DFT results

crystal & theory & remark & result \\
\hline
Fm-3m ErAs(100) on F-43m ZrCoBi(100) & r2SCAN+rVV10 & this method failed a lab check: work of separation & interfacial work of separation 1.77 J/m2 \\
Cu3Au (111) on a CaF2 (111) substrate & r2SCAN+rVV10 & this method failed a lab check: a work of adhesion's change between two substrates & interfacial work of separation 0.41 J/m2; work of adhesion W_ad (at most 2γ_metal) 0.41 J/m2; Young's contact angle 139 deg \\
Lu2O3 (110) [Ia-3] on a PbS (110) [Fm-3m] substrate & r2SCAN+rVV10 & - & interfacial work of separation 0.82 J/m2; minimum interfacial distance 2.26 Å; dipole potential step across the interface -1.02 eV \\
YF3 (010) [Pnma] on a Ga2AsP (112) [P-4m2] [zincblende (110)] substrate & r2SCAN+rVV10 & - & interfacial work of separation 0.31 J/m2; minimum interfacial distance 1.93 Å; dipole potential step across the interface -0.33 eV \\
La2O3 (0001) [P-3m1] grown on SnSb2Te4 (0001) [R-3m] & r2SCAN+rVV10 with HSE06 band edges & - & valence band offset of La2O3 with respect to SnSb2Te4 -2.15 eV; conduction band offset of La2O3 with respect to SnSb2Te4 2.91 eV \\
CaCN2 (11-20) [R-3m] on an YOF (0001) [R-3m] substrate & r2SCAN+rVV10 & - & interfacial work of separation 0.58 J/m2; minimum interfacial distance 2.24 Å; dipole potential step across the interface -0.50 eV \\
TiPt3 on Si(110) & DFT (r2SCAN) & - & interface energy -0.45 J/m2 \\
Sb (0001) [R-3m] on a Sb2AsS2 (20-1) [C2/m] substrate & r2SCAN+rVV10 & this method failed a lab check: work of separation & interfacial work of separation 0.37 J/m2 \\
Fe (110) on a Pt2Si (100) substrate & r2SCAN+rVV10 & - & interfacial work of separation 4.00 J/m2; work of adhesion W_ad (at most 2γ_metal) 4.00 J/m2; Young's contact angle 66 deg; equilibrium interface separation d_eq 2.03 Å \\
ScIr2/AlGaN2 (0001) interface & DFT (r2SCAN) & - & interface energy 1.00 J/m2 \\
F-43m CuBr(110) on F-43m GaN(110) & r2SCAN+rVV10 with HSE06 band edges & - & valence band offset of CuBr with respect to GaN 1.99 eV; conduction band offset of CuBr with respect to GaN 1.17 eV \\
TaNi2 (001) [I4/mmm] on a Pt (100) [Fm-3m] substrate & r2SCAN+rVV10 & - & interfacial work of separation 5.12 J/m2; minimum interfacial distance 2.38 Å; work function of TaNi2 minus that of Pt -0.60 eV \\
1L-MoSTe/1L-MoTeSe & r2SCAN+rVV10 with HSE06 band edges & this method failed a lab check: barrier for holes & valence band offset of MoTeSe with respect to MoSTe -0.929 eV \\
HfO2 (110) [Fm-3m] on a Lu2Ti2O7 (110) [Fd-3m] substrate & r2SCAN+rVV10 & - & interfacial work of separation 2.11 J/m2; minimum interfacial distance 1.90 Å; dipole potential step across the interface -0.02 eV \\
Zn3Cd on amorphous ZrO2 & DFT (r2SCAN) & a learned potential made the glass & workfunction of the detached gate metal 4.032 eV; rigid work of separation 0.647 J/m2 \\
Pt3Ga on ZnO(10-10) & DFT (r2SCAN) & - & interface energy 1.00 J/m2 \\
YB2 on InAlAs2(001) & DFT (r2SCAN) & - & interface energy 0.28 J/m2 \\
1L-WSe2–Zr0.2Si0.8O2 interface & dielectric-dependent PBE0 & a learned potential made the glass; this method failed its lab check & calculated E_g of the dielectric 8.981 eV \\
P-3m1 Sc2C(0001) on Fddd RuGa2(111) & r2SCAN+rVV10 with HSE06 band edges & this method failed a lab check: a barrier's change between two metals on one substrate & n-type barrier height 0.83 eV; p-type barrier height -0.24 eV \\
TaB2 (10-11) [P6/mmm] on a ZrSe3 (001) [P21/m] substrate & r2SCAN+rVV10 & this method failed a lab check: work of separation & interfacial work of separation 0.83 J/m2 \\
V2B3/SiGe (001) interface & r2SCAN with HSE06 band edges & this method failed its lab check & n-type barrier height 0.60 eV; p-type barrier height 0.43 eV \\
MoSi2N4 on ZrSeS & r2SCAN+rVV10 with HSE06 band edges & - & conduction band offset of MoSi2N4 with respect to ZrSeS 1.328 eV \\
GaN–Hf2Sc2O7 interface & r2SCAN with hybrid band edges & a learned potential made the glass & valence band offset of GaN with respect to Hf2Sc2O7 1.027 eV \\
monolayer MoTe2 on Ti(0001) & r2SCAN+rVV10 with HSE06 band edges & this method failed a lab check: a barrier's change between two contacts, against spectra & n-type barrier height 0.641 eV; p-type barrier height 0.735 eV \\